First-principles data

Sn2OF2 in P42/nmc; PBEsol; hole effective mass (harmonic mean over directions): 1.311 m_e
Sr9Te2SeC9 in P-62m; PBEsol; hole effective mass (harmonic mean over directions): 0.562 m_e
Ba5BiPO2 in Cm; HSE06 (remark: doubtful); hole effective mass (harmonic mean over directions): 1.086 m_e
SrSnF6 in R-3; GAM (remark: doubtful); hole effective mass (harmonic mean over directions): 6.334 m_e